Compound  System  Functional  Remark  Infrared intensity (per cell, field normal to the surface) [km/mol]
otherwise H-saturated Si(110) surface  band of the Si-H stretch of SiH bonded to three Si (3 modes per cell) beside the reacting site before the step SiHCl3(g) → SiHCl2* + Cl* (at two bonded surface atoms (bare Si and bare Si)), 1.3 nm² surface cell  r2SCAN+rVV10  not checked against measurements  26
hydroxylated α-Al2O3(0001), with 15.3 bridging OH per nm²  band of the C-H stretch of CH bonded to two C and Ru (the higher in wavenumber of 2 such; one mode per cell) at the reacting site after the step Ru(chd)(CO)3 → Ru(chd)(CO)2* + CO (chd = 1,3-cyclohexadiene), 1.4 nm² cell  DFT-PBEsol  not checked against measurements; the product may have lower forms  0.4
AlN(10-10), with one OH on each top Al and one H on each top N  band of the antisymmetric N-C stretch of CH3 bonded to N (3 modes per cell) at the reacting site after the step O-H* + Hf(NMe2)4 → O-Hf(NMe2)3* + HNMe2, 0.9 nm² cell  DFT-PBEsol  not checked against measurements; the product may have lower forms  15
hydroxylated monoclinic HfO2(-111), with 2.3 terminal OH and 2.3 bridging OH per nm²  band of the umbrella of CH3 bonded to C (2 modes per cell) at the reacting site after the step O-H* + GaEt3 → O-GaEt2* + C2H6, 1.3 nm² cell  rev-vdW-DF2  not checked against measurements; the product may have lower forms  0.5
uncovered (0001) face of ruthenium  band of the antisymmetric Ti-Cl stretch of Cl bonded to Ru and Ti (one mode per cell) at the reacting site before the step TiCl3* → TiCl2* + Cl* (earlier: TiCl4 dissociates at its bond to Cl), 1.0 nm² surface cell  DFT-PBEsol  not checked against measurements  0.6
SiO₂(101) (α-cristobalite, 4.9 single silanols/nm²)  band of the bend of OH bonded to Si (mixed with the Si-O stretch of OH bonded to Si; motion of the slab's own bonds; the lower in wavenumber of 2 such; one mode per cell) at the reacting site after the step Y-O-H* + HfCl4 → Y-O-HfCl3* + HCl (earlier: YCp3 binds at O-H and loses Cp as CpH, then H2O replaces the grafted group's Cp with OH, releasing CpH (twice)), 1.6 nm² surface cell  r2SCAN+rVV10  not checked against measurements; one OH had gained or lost an atom beforehand, which the equation doesn't show; the product may have lower forms; less sure, as it couples to atoms that were held  17
clean Si₀.₅Ge₀.₅(001)-(2×1) surface  band of the Si-H stretch of SiH bonded to two Cl and Si (one mode per cell) at the reacting site after the step SiH2Cl2(g) → SiHCl2* + H* (at the two atoms of one dimer (bare Si and bare Si)), 2.5 nm² surface cell  r2SCAN+rVV10  not checked against measurements; the product may have lower forms  0.7
amorphous InGaZnO₄ with 6.9 OH/nm²  band of the bend of OH bonded to Ga and In (mixed with the bend of NH bonded to C and Si; the lower in wavenumber of 2 such; one mode per cell) at the reacting site before the step O-SiH2(NHtBu)* + H2O → O-SiH2(OH)* + tBuNH2 (earlier: SiH2(NHtBu)2 binds at O-H and loses NHtBu as tBuNH2), 1.2 nm² surface cell  rev-vdW-DF2  not checked against measurements; one small patch, and a learned potential made the glass  31